First-principles data

diamond cubic Si in Fd-3m, Pd on Si's site next to interstitial H, charge 0, spin 1/2, about C1 symmetry, nucleus: Si with 4 Si at 2.35 to 2.36 Å, 3.85 Å from the atom with the most spin / PBEsol on HSE06 geometries (remark: the isotropic part lacks core polarization) / ²⁹Si a_iso -19.4 MHz / b(²⁹Si) (A∥ = a + 2b) -3.58 MHz
4H-SiC in P63mc, Ti on Si's site next to a vacancy of Si, 4H polytype, charge -3, spin 1/2, on the hexagonal site of Si and the quasi-cubic site of Si, about C1 symmetry, nucleus: Si with 4 C at 1.83 to 1.91 Å, 1.83 Å from the atom with the most spin, the higher in isotropic coupling's size of 2 such / hybrid DFT (HSE06) (remark: the isotropic part lacks core polarization) / ²⁹Si a_iso 33.4 MHz / b(²⁹Si) (A∥ = a + 2b) 0.89 MHz
beta-Si3N4 in P63/m, complex of a C-on-N substitution and an Al-on-Si substitution (C_N–Al_Si), charge +1, spin 1/2, on the N site with 3 Si at a mean 1.73 Å, about C1 symmetry, nucleus: Si with 4 N at 1.67 to 1.96 Å, 2.86 Å from the atom with the most spin / PBEsol on HSE06 geometries (remark: the isotropic part lacks core polarization) / ²⁹Si a_iso -28.9 MHz / b(²⁹Si) (A∥ = a + 2b) -3.56 MHz
low quartz (SiO2), complex of the H interstitial and the Si vacancy (H_i–V_Si), charge -2, spin 1/2, about C1 symmetry, nucleus: Si with 5 O at 1.63 to 1.87 Å, 1.64 Å from the atom with the most spin / PBEsol on HSE06 geometries (remark: the isotropic part lacks core polarization) / ²⁹Si a_iso 46.8 MHz / b(²⁹Si) (A∥ = a + 2b) -1.14 MHz